Calculated properties

When a Zn atom (bonded to 4 O; to 5 O without the defect; 2.54 Å from the defect) at an O vacancy (charge 0; the missing O was bonded to 1 In and 3 Zn; nearest metals Zn at 1.6 Å, Zn at 1.8 Å, In at 1.9 Å, Zn at 2.5 Å and Ga at 3.3 Å) in a-InGaZnO4 is calculated with r2SCAN meta-GGA (remark: not checked against measurements; a learned potential made the glass; with the core hole its sign may differ), the initial-state ΔBE(Zn 1s) vs. the Zn mean in the defect-free film is 0.36 eV and the change in the atom's initial-state Zn 1s binding energy on introducing the defect is 0.39 eV.